{"formula": "hexagonal BN", "case": "pair made of a N-on-B antisite and a B vacancy, at the measured lattice, charge +1, spin 1, about C2v symmetry, nucleus: B with 3 N at 1.47 to 1.48 Å, 2.46 Å from the atom with the most spin", "xc": "r²SCAN on HSE06 geometries", "remark": "in a test radical the isotropic part was over 25% off the all-electron value", "isotropic ¹¹B hyperfine coupling constant [MHz]": 0.61, "dipolar hyperfine coupling T of ¹¹B (A∥ = a_iso + 2T) [MHz]": 1.67}